{"compound": "CuGaCrO4", "space_group": "C2/c", "method": "r²SCAN+U", "energy gain ΔE of the spin-spiral (SS) state vs. the lowest collinear state [meV per magnetic atom]": 0.0, "spin-spiral twist rate q [° per nm]": 0, "angular deviation δθ from collinearity for the nearest twisted spin pair in the magnetic spiral [°]": 0.00, "fraction of the spin-twist energy cost canceled by competing exchange interactions [%]": 55}
{"compound": "grattarolaite (Fe3O3(PO4))", "method": "r²SCAN+U", "energy gain ΔE of the spin-spiral (SS) state vs. the lowest collinear state [meV per magnetic atom]": 0.0, "spin-spiral twist rate q [° per nm]": 0, "angular deviation δθ from collinearity for the nearest twisted spin pair in the magnetic spiral [°]": 0.00}
{"compound": "NbWO4", "space_group": "P2/c", "method": "r²SCAN+U", "energy gain ΔE of the spin-spiral (SS) state vs. the lowest collinear state [meV per magnetic atom]": 0.0, "spin-spiral twist rate q [° per nm]": 0, "angular deviation δθ from collinearity for the nearest twisted spin pair in the magnetic spiral [°]": 0.00, "fraction of the spin-twist energy cost canceled by competing exchange interactions [%]": 10}
{"compound": "Ba6Ni3ScHfRuO18", "space_group": "R3m", "method": "r²SCAN+U", "energy gain ΔE of the spin-spiral (SS) state vs. the lowest collinear state [meV per magnetic atom]": 3.2, "spin-spiral twist rate q [° per nm]": 210, "real-space periodicity of the spiral magnetic order [Å]": 17, "angular deviation δθ from collinearity for the nearest twisted spin pair in the magnetic spiral [°]": 60}
{"compound": "K3Mg3Mn2Zn7P9", "space_group": "P3m1", "method": "DFT-r2SCAN", "energy gain ΔE of the spin-spiral (SS) state vs. the lowest collinear state [meV per magnetic atom]": 3.5}
{"compound": "Ca2Mg4NiS7", "space_group": "R-3m", "method": "DFT-r2SCAN", "energy gain ΔE of the spin-spiral (SS) state vs. the lowest collinear state [meV per magnetic atom]": 2.2, "spin-spiral twist rate q [° per nm]": 206, "real-space periodicity of the spiral magnetic order [Å]": 18, "angular deviation δθ from collinearity for the nearest twisted spin pair in the magnetic spiral [°]": 67}
{"compound": "Cu2NiCl6", "space_group": "C2/m", "method": "r²SCAN+U", "energy gain ΔE of the spin-spiral (SS) state vs. the lowest collinear state [meV per magnetic atom]": 2.5, "spin-spiral twist rate q [° per nm]": 188, "real-space periodicity of the spiral magnetic order [Å]": 19, "angular deviation δθ from collinearity for the nearest twisted spin pair in the magnetic spiral [°]": 63}
{"compound": "Ca5MgFe4(CO2)2(CO3)12", "space_group": "P-1", "method": "r²SCAN+U", "energy gain ΔE of the spin-spiral (SS) state vs. the lowest collinear state [meV per magnetic atom]": 1.2, "spin-spiral twist rate q [° per nm]": 240, "real-space periodicity of the spiral magnetic order [Å]": 15, "angular deviation δθ from collinearity for the nearest twisted spin pair in the magnetic spiral [°]": 66}